According to PET-MAD-S 1.6 (machine-learned potential), the (100) surface of TaBa$_2$S$_2$Se$_2$ in I4/mmm (thickness t = 4.8 Å) has a surface energy of 0.53 J m⁻².

According to r2SCAN+rVV10, the (110) surface of Sc5MnCu4 in P4/mmm (9.0 Å film) has a surface energy of 1.48 J m⁻².

At the optB88-vdW level, the (101) surface of Al$_4$AuPd in P4/mmm (thickness t = 10.3 Å) (remark: doubtful: it includes the strain energy of another functional's geometry) shows a surface energy of 1.26 J m⁻².

At the vdW-DF level, the (10$\bar{1}$0) surface of Ag$_3$Y$_3$Si$_2$Ge in P$\bar{6}$2m (thickness t = 18.1 Å) (remark: doubtful: it includes the strain energy of another functional's geometry) shows a surface energy of 1.44 J m⁻².

At the DFT (r2SCAN) level, the (001) surface of MgNaCsO$_2$ in C2/c (thickness t = 9.7 Å) shows a surface energy of 0.74 J m⁻².

According to DFT-PBEsol, the (100) surface of AlZnBaSi$_2$ in I$\bar{4}$m2 (thickness t = 6.7 Å) has a surface energy of 0.80 J m⁻².

According to PET-OMat-S+D3(BJ) (machine-learned potential), the (100) surface of AuAgCs$_2$Cl$_2$Br$_4$ in I4/mmm (thickness t = 3.8 Å) has a surface energy of 0.21 J m⁻².

According to DFT (r2SCAN), the (010) surface of Sn$_2$AgAs$_3$ in Cc (thickness t = 6.4 Å) (remark: doubtful: it includes the strain energy of another functional's geometry) has a surface energy of 0.57 J m⁻².

According to BEEF-vdW, the (11$\bar{2}$0) surface of ZnAgMgSr in R3m (thickness t = 4.7 Å) (remark: doubtful: it includes the strain energy of another functional's geometry) has a surface energy of 0.62 J m⁻².

At the HSEsol level, the (010) surface of ordered Cs$_{0.2}$K$_{0.8}$H in C2/m (thickness t = 8.1 Å) (remark: doubtful: it includes the strain energy of another functional's geometry) shows a surface energy of 0.28 J m⁻².

At the WC level, the (001) surface of Al$_2$CoY in Cmcm (thickness t = 3.5 Å) (remark: doubtful: it includes the strain energy of another functional's geometry) shows a surface energy of 1.87 J m⁻².

According to MACE-MPA-0 (machine-learned potential), the (010) surface of AlCuAg in P2$_1$/m (thickness t = 6.6 Å) has a surface energy of 0.83 J m⁻².